Simulation summary

Ti₂TaC₃ [Pnma, no. 62] / r2SCAN meta-GGA / E_f: -0.95 eV per atom